Computed values

Formula, System, Theory, Remark, "Vacuum-to-vacuum electrostatic potential step (top minus bottom, s = 0.35 Å) [V]", "Vacuum-to-vacuum electrostatic potential step (top minus bottom, s = 0.71 Å) [V]", "Vacuum-to-vacuum electrostatic potential step (top minus bottom, s = 1.07 Å) [V]", "Vacuum-to-vacuum electrostatic potential step (top minus bottom, s = 1.43 Å) [V]", "Vacuum-to-vacuum electrostatic potential step (top minus bottom, s = 1.8 Å) [V]", "Vacuum-to-vacuum electrostatic potential step (top minus bottom, s = 2.16 Å) [V]"
an α-In2Se3-type monolayer of AlInSe3 (Se-Al-Se-In-Se from the bottom), "the polar form is the one with its fourfold metal below, uniform polarization reversal at fixed lattice, starting with the fourfold metal below and sixfold above, s is the path length over all atoms", r2SCAN+rVV10, not checked against measurements, -1.54, -1.45, -1.31, -1.12, -0.87, -0.52